Calculated properties

amorphous SiO2 layer between (0001)-oriented ruthenium electrodes with an additional 1.1 oxygen atoms per square nanometre, Ru atom (bonded to 1 Si at 2.50 Å and 11 Ru at 2.61 to 2.76 Å; bonded to the added Si; 2.1 Å into the electrode from the electrode's outer plane) at Si on Ru's site (in the electrode's outer plane) in a stack by LAK ΔSCF on r2SCAN geometries (remark: atoms' shifts narrowly missed their lab check; one small model of the interface) => difference of the Ru 3d binding energy from that of gaseous RuO4 (the solid's counted from the Fermi level, and the gas's from the vacuum level) -15.36 eV, core-level Ru 3d binding-energy shift (relative to the mean line inside the electrode without the defect) -0.14 eV
Al(C2H5)3* on Al/Rh-terminated RhAl(110) with Rh* preadsorbed at 15.8 nm⁻², surface cell area 1.01 nm² by RPBE//rev-vdW-DF2 (remark: the same calculation in rev-vdW-DF2 missed its lab check on clean surfaces; an adsorbed state may be short-lived; it may split as it lands) => adsorption energy (negative if bound) -1.20 eV, change in adsorption energy from the clean surface (positive if weaker) -1.04 eV
GaN(10-10) with all Ga on-top sites singly occupied by NH2 and all N on-top sites by H, band of the wag of NH2 bonded to Ga and Hf (one mode per cell) at the reacting site after the step N-H* + HfCl4 → N-HfCl3* + HCl, cell area 1.0 nm² by rev-vdW-DF2 (remark: not checked against measurements; the product may have lower forms) => infrared intensity (per cell, field normal to the surface) 20 km/mol
amorphous 2:1:3 indium-gallium-zinc oxide, O atom (bonded to 2 In and 2 Zn; 2.78 Å from the defect) at an O vacancy holding two H (charge 0; as two H on metals; the missing O was bonded to 4 In; nearest metals In at 2.2 Å, In at 2.3 Å, In at 2.4 Å, In at 2.8 Å and Zn at 3.0 Å) by HSE06 on r2SCAN geometries (remark: such values missed their lab check; a learned potential made the glass) => quadrupole coupling C_Q of ¹⁷O -2.91 MHz
bare anatase TiO2(101), surface Ti atom (bonded to 5 O, and to O of the adsorbate; 0.7 Å below the adsorbate-free surface's top heavy atom) beside intact adsorbed H2O, coverage 0.86 per nm² by r2SCAN+rVV10 => shortest bond length Ti-O 1.82 Å, longest bond length Ti-O 2.07 Å, bond length Ti-O (to the adsorbate) 2.25 Å
amorphous 1:4:1 indium-gallium-zinc oxide, 102 O atoms, melt-quench model no. 6, without defects by DFT-r2SCAN (remark: not checked against measurements; a learned potential made the glass) => mean initial-state O 1s binding-energy shift (of the 23 bonded to 2 Ga and 1 Zn, relative to the mean of all) -0.02 eV, mean initial-state O 1s binding-energy shift (of the 3 bonded to 2 Ga and 2 Zn, relative to the mean of all) 0.25 eV, mean initial-state O 1s binding-energy shift (of the 21 bonded to 3 Ga, relative to the mean of all) 0.18 eV, mean initial-state O 1s binding-energy shift (of the 7 bonded to 2 In and 1 Ga, relative to the mean of all) 0.03 eV, mean initial-state O 1s binding-energy shift (of the 23 bonded to 1 In and 2 Ga, relative to the mean of all) 0.06 eV, mean initial-state O 1s binding-energy shift (of the 3 bonded to 1 In, 2 Ga and 1 Zn, relative to the mean of all) 0.03 eV
bare, unpassivated (110) GaAs, surface Ga atom (bonded to 3 As, and to C of the adsorbate; 0.3 Å below the adsorbate-free surface's top heavy atom) beside intact adsorbed hexafluorobutadiene, θ = 0.74 nm⁻² by r2SCAN on r2SCAN+rVV10 geometries => Bader charge of Ga (ground state) 0.84 e, Bader charge of Ga (with the core hole, counting its charge) 0.82 e
SiH3CH3* → SiH2CH3* + H* on NiSi(111) (Ni/Si-terminated) with 0.6 nm⁻² of preadsorbed 1,4-diisopropyl-1,4-diazabutadiene, 1.54 nm² cell, iPr-dad: 1,4-diisopropyl-1,4-diazabutadiene by r2SCAN+rVV10//rev-vdW-DF2 (remark: the same calculation in rev-vdW-DF2 missed its lab check on clean surfaces' barriers; the saddle is mainly another motion than the bond's breaking; the clean surface's cell may differ in width; it binds differently on the clean surface) => energy of the transition state less that on the clean surface, both relative to the gas 0.07 eV
clean Ir(111) surface, N atom (in C2H6N; bonded to 2 C, and to Ir of the surface) of the adsorbed product of the step Ta(NMe2)5 → Ta(NMe2)4* + NMe2*, θ = 0.98 nm⁻² by PBEsol ΔSCF on r2SCAN+rVV10 geometries (remark: not checked against measurements; the product may have lower forms) => core-level N 1s binding-energy shift (relative to N bonded to 2 C and Ta in gaseous Ta(NMe2)5, a mean over 5 such atoms, after adding the adsorbate-free surface's work function) 0.35 eV
reaction 5 Mo((CH3)3CN)2(N(CH3)2)2(g) + Si3H8(g) → Mo5Si3(s) + 10 CH3C(CH2)CH3(g) + 20 HCN(g) + 29 H2(g) by ωB97M-V with measured sublimation enthalpies and rev-vdW-DF2's formation energy of the solid (remark: this method missed its lab check) => reaction enthalpy at 298 K 25.06 eV
OH-terminated amorphous SiO2 (4.1 OH nm⁻²), band of the twist of CH2 bonded to C and N (mixed with the wag of CH2 bonded to C and N; one mode per cell) at the reacting site after the step O-H* + (O)2Hf(NEtMe)2* → (O)3Hf(NEtMe)* + HNEtMe (earlier: Hf(NEtMe)4 binds at O-H and loses NEtMe as HNEtMe, then the grafted group loses NEtMe as HNEtMe to another O-H), cell area 1.5 nm² by DFT-PBEsol (remark: not checked against measurements; one small patch, and a learned potential made the glass; the product may have lower forms; rough, from few k-points) => infrared intensity (per cell, summed over both in-plane directions) 10 km/mol
In_As near the HfO2/InAs(001) interface with In termination of the InAs, 5.0 Å into the InAs from interface 2, the lower cation-terminated (001) face of InAs against HfO2, at a site bonded to 4 In by TASK (remark: one site in one model; includes a wider rearrangement of the stack; the same calculation in HSE06 missed its lab check) => effective correlation energy U (charge +2) 0.21 eV